cubic Sr2NiScO6 (space group Fm-3m, no. 225) | r2SCAN+U | crystal density 5.23 g/cc | energy relative to competing phases 71 meV atom⁻¹ | DOS(EF) 0.31 per eV per atom
rock-salt NaF (space group Fm-3m) | r2SCAN | crystal density 2.88 g/cc | atomisation energy per atom 3.93 eV per atom; vs lab value: density 2.79 g/cm³ (villiaumite, cubic), cohesive energy 181.8 kcal/mol (experimental atomization energy per formula unit)
hexagonal AgNbSe2 (space group P6_3/mmc, no. 194) | PBE | crystal density 6.75 g/cc | energy relative to competing phases 46 meV atom⁻¹ | atomisation energy per atom 4.29 eV per atom | DOS(EF) 0.23 per eV per atom
Lu6MoSb2 (space group P-62m) | r2SCAN | crystal density 9.91 g/cc | energy relative to competing phases -44 meV atom⁻¹ | atomisation energy per atom 4.67 eV per atom | DOS(EF) 0.25 per eV per atom
orthorhombic CaEuPb (space group Pnma, no. 62) | r2SCAN | crystal density 6.46 g/cc | energy relative to competing phases -18 meV atom⁻¹ | atomisation energy per atom 3.08 eV per atom | DOS(EF) 0.02 per eV per atom
Ta3MnCo8 (space group P-4m2) | r2SCAN | crystal density 11.79 g/cc | energy relative to competing phases 42 meV atom⁻¹ | atomisation energy per atom 5.53 eV per atom | DOS(EF) 0.67 per eV per atom
B2 LiPd | PBE | crystal density 7.02 g/cc | atomisation energy per atom 3.08 eV per atom | DOS(EF) 0.34 per eV per atom
Bi2HgSe4 (space group C2/m) | r2SCAN+rVV10 | crystal density 7.28 g/cc | atomisation energy per atom 2.73 eV per atom